DFT results

Compound & Symmetry & System & Functional & Remark & Result & expt. \\
\hline
double perovskite Ba$_2$CaReO$_6$ & Fm$\bar{3}$m, cubic & rubidium at the barium position, site fraction 1/8 & DFT-r2SCAN & - & lattice constant a 8.370 Å; mean distance from the doped site to its 12 nearest neighbours 3.028 Å; change in volume per atom 0.092 % & - \\
SrMn$_2$F$_6$ & C2/m, monoclinic & gold at the manganese position, site fraction 1/8 & DFT-r2SCAN & not the ground state & lattice constant a 11.36 Å; lattice constant b 4.017 Å; lattice constant c 7.509 Å; mean distance from the doped site to its 6 nearest neighbours 2.577 Å; change in volume per atom 1.180 % & - \\
ScPd$_2$In$_7$ & I4/mmm, tetragonal & - & DFT-r2SCAN & - & lattice constant a 4.554 Å; lattice constant c 21.32 Å; density 7.971 g/cm³; mean distance to the nearest neighbour 2.825 Å; shortest distance between two atoms 2.716 Å & - \\
AgInTe2 & I-42d & I substituting for Te, 1 in 16 & DFT-r2SCAN & - & lattice constant a 6.574 Å; lattice constant c 12.87 Å; mean distance from the doped site to its 4 nearest neighbours 3.063 Å; change in volume per atom 1.732 % & - \\
Ta$_2$NbVN$_4$ & Pmm2, orthorhombic & carbon at the nitrogen position (next to 1 Nb, 3 Ta and 2 V), site fraction 1/16 & DFT-r2SCAN & - & lattice constant a 2.910 Å; lattice constant b 5.645 Å; lattice constant c 5.029 Å; mean distance from the doped site to its 6 nearest neighbours 2.188 Å; change in volume per atom 0.354 % & - \\
SrGa$_2$Al$_6$ & P4/mmm, tetragonal & silicon at the aluminum position (site 2 of 3), site fraction 1/24 & DFT-r2SCAN & - & lattice constant a 4.140 Å; lattice constant c 9.781 Å; mean distance from the doped site to its 12 nearest neighbours 2.872 Å; change in volume per atom -0.372 % & - \\
NiAgF2 & R-3m & - & DFT-r2SCAN & - & lattice constant a 2.950 Å; lattice constant c 24.66 Å; density 5.483 g/cm³; mean distance to the nearest neighbour 2.234 Å; shortest distance between two atoms 1.995 Å & - \\
Ta$_3$Ag & Pm$\bar{3}$n, cubic & - & DFT-r2SCAN & - & lattice constant a 5.214 Å; density 15.25 g/cm³; mean distance to the nearest neighbour 2.684 Å; mean distance from Ta to its 14 nearest neighbours 3.030 Å & - \\
Ga8PAs4Sb3 & R3m & - & DFT-r2SCAN & - & lattice constant a 4.116 Å; lattice constant c 80.72 Å & - \\
Ba$_3$Pt$_4$Sn$_4$ & I$\bar{4}$2m, tetragonal & strontium at the barium position, site fraction 1/9 & DFT-r2SCAN & - & lattice constant a 8.482 Å; lattice constant c 8.352 Å; mean distance from the doped site to its 8 nearest neighbours 3.381 Å; change in volume per atom -0.556 % & - \\
Sc$_4$Ru$_2$ZnGa & R$\bar{3}$m, rhombohedral & silver at the zinc position, site fraction 1/4 & DFT-r2SCAN & - & lattice constant a 4.613 Å; lattice constant c 22.62 Å; mean distance from the doped site to its 8 nearest neighbours 2.838 Å; change in volume per atom 0.453 % & - \\
Sc$_8$C$_2$N$_3$ & C2/m, monoclinic & boron at the carbon position, site fraction 1/4 & DFT-r2SCAN & - & lattice constant a 11.36 Å; lattice constant b 6.561 Å; lattice constant c 5.651 Å; mean distance from the doped site to its 6 nearest neighbours 2.333 Å; change in volume per atom 1.488 % & - \\
LaPt$_2$Ni$_3$ & P6/mmm, hexagonal & - & DFT-r2SCAN & - & lattice constant a 5.194 Å; lattice constant c 4.158 Å; density 12.05 g/cm³; mean distance to the nearest neighbour 2.636 Å; mean distance from La to its 18 nearest neighbours 3.217 Å & - \\
AgCuCdSiS4 & I-4 & Br substituting for S, 1 in 16 & DFT-r2SCAN & - & lattice constant a 5.685 Å; lattice constant c 10.47 Å; mean distance from the doped site to its 4 nearest neighbours 2.841 Å; change in volume per atom 2.846 % & - \\
BaSiF$_6$ & Fm$\bar{3}$m, cubic & - & DFT-HSE06 & - & lattice constant a 8.569 Å; density 2.950 g/cm³; mean distance to the nearest neighbour 1.804 Å; shortest distance between two atoms 1.692 Å & BaSiF6 (R-3m): density 4.279 g/cm³ (288 K) \\
Mo4P3As5 & Cm & - & DFT-r2SCAN & - & lattice constant a 8.870 Å; lattice constant b 3.263 Å; lattice constant c 13.39 Å & - \\